Simulation summary

Crystal  Symmetry  Case  Functional  Remark  Result
SnSSe  -  two-dimensional crystal  PET-OMat-S (machine-learned potential)  without LO-TO splitting  highest zone-center phonon 316 cm-1
Mg2CdZnTe4  P3m1  -  PW91  -  hole mass (harmonic mean over directions) 0.320 m_e
zinc metasilicate  R32  +4.5% uniaxial strain along [11-20], other dimensions held  HSE06@PBE  -  theoretical smallest direct gap 5.199 eV
cubic perovskite barium zirconium oxide  -  -1.2% uniaxial strain along [111]  revPBE  -  lowest optical phonon at the zone centre (negative if imaginary) 96.93 cm⁻¹